Calculated properties

At the EAM (force field) level, PdFe (R-3m) shows a single-crystal elastic constant C44 of 46.02 GPa, a VRH Poisson's ratio of 0.361, an isotropic aggregate VP of 4.888 km/s, a transverse elastic wave velocity in the polycrystal of 2.282 km/s and an elastic-constant Debye temperature TD of 323.1 K. At the PBE+SOC level, ZrNb5 (P2/m) (under uniaxial strain of +0.75% in the [010] direction) shows a DOS near EF (about ±0.2 eV) of 1.509 states/eV per atom. At the GGA-PBE level, ordered VS0.5Se1.5 (P3m1) (lattice parameters set to W2SSe3 values) shows a magnetic moment per atom of 0.29 μB/atom. At the DFT-LDA level, C15 Au2Na shows a calculated VBM–CBM gap of 0.00 eV. According to DFT-LDA, Sc2GaN3 (I4/mmm) has a formation energy per atom of -1.67 eV per atom. At the PET-OMat-S (machine-learned potential) level, K2Sn2Se5 (C2/c) ((010) in-plane biaxial strain of +1%) shows an energy relative to the unstrained structure of 0.726 meV per atom and a ⟨σ∥⟩ (tension positive) of 0.360 GPa. According to PET-OMAD-S (machine-learned potential), Nb3Al5 (Pmmm) (remark: without LO-TO splitting) has a highest Γ-point phonon frequency of 358 1/cm. According to PET-MAD-S 1.6 (machine-learned potential), RuCuAl (F-43m) ((111) in-plane biaxial strain of +3%) has a volume of 15.1 Å^3/atom. Experimentally, HfN (Fm-3m) has a bulk modulus of 306 GPa (rock salt). At the r²SCAN level, rock salt HfN (Fm-3m) shows a bulk modulus B of 292 GPa. According to rev-vdW-DF2, MoReTe4 (P-6m2) has a volume of 25.5 Å^3/atom. According to HSE06@PBE, AlBNP (P3m1) (at 5 GPa) has a calculated lowest direct bandgap of 2.236 eV. According to GGA-PBEsol, ordered HfS1.75Se0.25 (R3m) has an electron effective mass of 0.24 m₀. At the PBE+D3(BJ) level, CuBiSbCl (R3m) (under an applied pressure of 1 GPa) shows a volume of 28.7 Å^3/atom. At the HSE level, a 2D sheet of GaInSe3 shows a VBM depth below vacuum of 6.40 eV. According to GGA-PBE, GaAlAs2 (P3m1) has a bulk modulus B of 64 GPa. At the HSE06@PBE level, Li2TaNbS6 (R3) ((0001) in-plane biaxial strain of -2%) shows a calculated lowest direct bandgap of 1.749 eV. Experimentally, unstrained BiCl3 (Pna21) has a density of 4.75 g/cm³ (printed as specific gravity). At the GGA-PBEsol level, BiCl3 (Pm-3m) ((001) in-plane biaxial strain of -1%) shows a calculated density of 3.443 g/cm^3, an avg. NN distance rNN of 2.666 Å, a shortest Cl–X distance (X in the first shell) of 2.659 Å, a maximum distance from Cl to its first-shell neighbors of 2.689 Å and a (001) out-of-plane strain of 0.138 %. According to HSE06@PBE, GeSi3O8 (C2) (-2.4% uniaxial strain along [010]) has a calculated VBM–CBM gap of 6.76 eV. At the TPSS level, GaSbTe3 (R3m) (remark: doubtful: it includes the strain energy of another functional's geometry) shows a formation energy per atom of -0.13 eV per atom. According to r²SCAN, MgZrO3 (Cm) ((001) in-plane biaxial strain of -3.6%) has a maximum distance from Zr to its first-shell neighbors of 2.260 Å and a (001) out-of-plane strain of 3.159 %. At the GW (G₀W₀@PBE) level, Na2S (P6_3/mmc) (under an applied pressure of 2 GPa) shows a calculated lowest direct bandgap of 3.391 eV. At the PW91 level, Fe3Ni5 (Pmm2) shows a calculated VBM–CBM gap of 0.00 eV. At the GGA-PBEsol level, SrNi2Ag3 (P6/mmm) (remark: doubtful) shows a DOS near EF (about ±0.2 eV) of 0.554 states/eV per atom. At the GGA-PBEsol level, ScLuO3 (R-3c) shows a volume of 13.2 Å^3/atom.